Calculated properties

We ran r²SCAN on BeCuAs (F-43m, #216) and found that its magnetic moment is 0.00 μB/atom.
We ran GGA-PBE on Na2SrTiSe4 (Fddd) and found that its magnetic moment is 0.00 μB/atom.